DFT results

## glassy InGaZnO₄, Zn atom (bonded to 3 O and 1 H; to 4 O without the defect; 1.57 Å from the defect) at an O vacancy holding one H (charge -1; as H on metal; the missing O was bonded to 2 Ga and 1 Zn; nearest metals Zn at 1.6 Å, Ga at 1.8 Å, Ga at 1.9 Å, Zn at 3.2 Å and In at 3.3 Å)
r²SCAN results
remark: not checked against measurements; a learned potential made the glass; it may ionize in a larger cell; metals trap two of the electrons, and in HSE06 such forms are almost never as stable as charge +1; without the cell's charged background, about 0.2 eV higher per unit of positive charge; with the core hole its sign may differ
initial-state Zn 1s core-level binding energy shift relative to the Zn average in the defect-free film: 0.71 eV
initial-state chemical shift of the Zn 1s XPS binding energy from the same atom's defect-free value: 0.66 eV